Simulation summary

At the r²SCAN level, ThRu₄As₁₀P₂ [C2/m] shows a formation energy of -0.57 eV atom⁻¹.